formula; space group; case; method; remark; result
orthorhombic ordered Sn0.25Ge0.5Si0.25O2; Cmm2; -2% (001) biaxial strain; DFT-PBE; -; electron effective mass 0.24 mₑ
monoclinic PtAgCu2; P2; -; MACE-MPA-0 (machine-learned potential); -; "G_VRH 44.52 GPa; Young's modulus (Voigt–Reuss–Hill average) 121.0 GPa; νH 0.359; longitudinal sound speed in the polycrystalline material 4.053 km/s; polycrystalline transverse sound velocity 1.900 km/s; ΘD (elastic) 261.3 K"
HgSnS2; P-6m2; -; vdW-DF; doubtful: it includes the strain energy of another functional's geometry; heat of formation -0.3 eV per atom
tetragonal SrSnNb2O6; P4/mmm; -; DFT-PBEsol; -; heat of formation -2.5 eV per atom